We ran r²SCAN+rVV10 on Tl2BaThBr8 [Pmmm] and found that its electrons per atom (filled shells, Tl 6s) is 2.0, its band centre from the valence band top (filled shells, Tl 6s) is -3.34 eV, its electrons per atom (filled shells, Tl 6p) is 0.8, its electrons per atom (filled shells, Ba 5p) is 6.0, its band centre from the valence band top (filled shells, Ba 5p) is -11.77 eV and its electrons per atom (filled shells, Th 6d) is 2.0.